Calculated properties

Calculations on an ordered monolayer of the sulfonic acid C18H38O3S (R-SO3H → RSO3* + ½ H2, R = octadecyl) on bare Ag(111) with rev-vdW-DF2 (remark: not checked against measurements; a small difference, which magnifies errors) yield a reaction energy per added molecule (on going from 3.47 to 3.97 per nm², negative if favourable) of -1.8 eV and a reaction energy per added molecule (on going from 3.97 to 4.63 per nm², negative if favourable) of -2.7 eV. With r2SCAN+rVV10 on rev-vdW-DF2 geometries, we obtain for an ordered monolayer of the thiol C11H22S (R-SH → RS* + H*, R = undec-10-enyl, H* on a surface anion) on clean rutile TiO2(110) slab (remark: not checked against measurements; sensitive to the slab's thickness; a small difference, which magnifies errors; at one density or more, not every molecule is bonded to the surface; at one density or more, protons moved, so the layer isn't quite the equation's product) a reaction energy per added molecule (on going from 3.49 to 5.23 per nm², negative if favourable) of -0.9 eV. With rev-vdW-DF2, we obtain for an ordered monolayer of the sulfonic acid C12H26O3S (R-SO3H → RSO3* + H*, R = dodecyl, H* on a surface anion) on bare (110)-oriented RuO2 surface (remark: not checked against measurements; r2SCAN+rVV10's magnetism here may be an artefact; a small difference, which magnifies errors; at one density or more, not every molecule is bonded to the surface; at one density or more, protons moved, so the layer isn't quite the equation's product; at one density or more, without spin, though the layer may be magnetic) a reaction energy per added molecule (on going from 3.40 to 5.10 per nm², negative if favourable) of -1.8 eV. Calculations on an ordered monolayer of the amine C10H6F17N (R-NH2 → RNH2*, R = 1H,1H,2H,2H-perfluorodecyl) on bare wurtzite ZnO(10-10) with BEEF-vdW on rev-vdW-DF2 geometries (remark: not checked against measurements; a small difference, which magnifies errors) yield a reaction energy per added molecule (on going from 1.99 to 2.39 per nm², negative if favourable) of -2.0 eV and a reaction energy per added molecule (on going from 2.39 to 2.98 per nm², negative if favourable) of -2.4 eV. With r2SCAN+rVV10 on rev-vdW-DF2 geometries, we obtain for an ordered monolayer of the alkyne C10H18 (R-C≡CH → RCC* + ½ H2, R = octyl) on clean Ir(111) (remark: not checked against measurements; a thicker slab probably binds a little more strongly; a small difference, which magnifies errors) a reaction energy per added molecule (on going from 3.93 to 4.49 per nm², negative if favourable) of -1.9 eV and a reaction energy per added molecule (on going from 4.49 to 5.24 per nm², negative if favourable) of -0.8 eV. With rev-vdW-DF2, we obtain for an ordered monolayer of the aminosilane C14H16F17NSi (O-H* + R-SiMe2(NMe2) → O-SiMe2R* + HNMe2, R = 1H,1H,2H,2H-perfluorodecyl) on hydroxylated alpha-Al2O3(1-102), 4.1 terminal OH nm⁻² and 4.1 bridging OH nm⁻² (remark: not checked against measurements; a small difference, which magnifies errors) a reaction energy per added molecule (on going from 2.05 to 2.74 per nm², negative if favourable) of -0.9 eV. With r2SCAN+rVV10 on rev-vdW-DF2 geometries, we obtain for an ordered monolayer of the carboxylic acid C9H18O2 (R-COOH → RCOO* + ½ H2, R = octyl) on clean Al(111) (remark: not checked against measurements; a thicker slab binds a little more weakly; a small difference, which magnifies errors) a reaction energy per added molecule (on going from 3.63 to 4.15 per nm², negative if favourable) of -2.4 eV and a reaction energy per added molecule (on going from 4.15 to 4.84 per nm², negative if favourable) of -2.3 eV. With BEEF-vdW on rev-vdW-DF2 geometries, we obtain for an ordered monolayer of the amine C4H11N (R-NH2 → RNH2*, R = butyl) on clean Ni(111) (remark: not checked against measurements; a small difference, which magnifies errors) a reaction energy per added molecule (on going from 3.85 to 4.81 per nm², negative if favourable) of -0.5 eV and a reaction energy per added molecule (on going from 4.81 to 5.50 per nm², negative if favourable) of 0.5 eV. Calculations on an ordered monolayer of the thiol C4H10S (R-SH → RS* + H*, R = butyl, H* on a surface anion) on adsorbate-free β-phase Ga2O3(010) with rev-vdW-DF2 (remark: not checked against measurements; the uncoated surface has a lower, rebuilt form; a small difference, which magnifies errors) yield a reaction energy per added molecule (on going from 1.46 to 2.91 per nm², negative if favourable) of -2.1 eV and a reaction energy per added molecule (on going from 2.91 to 4.37 per nm², negative if favourable) of -1.5 eV.